* S8 Ta1 W3 (Pmm2), at 8 GPa: GFN1-xTB (tight binding) cell volume per atom 15.3 Å^3/atom
* In1 Li1 O2 (Cmmm): GGA-PBEsol min. optical phonon freq. at Γ (imag. as negative) 54.83 1/cm